First-principles data

Compound; Symmetry; System; Theory; Result
gold(III) chloride; #14; -1% biaxial strain in the (001) plane; rev-vdW-DF2; "reciprocal of the direction-averaged inverse hole effective mass 1.726 mₑ; strain energy per atom 0.440 meV atom⁻¹; mean in-plane normal stress in the tension-positive convention -0.162 GPa"
Hg3ZnSTeSe2; Amm2; -; vdW-DF2; E_form -0.14 eV per atom
LaNi₇O₁₂; #204; on the lattice of LuNi7O12; DFT-PBEsol; net spin moment 0.19 Bohr magnetons per atom
Hf₂MoO₈Zr; #111; -; DFT-PBEsol; cell volume per atom 10.6 Å3/atom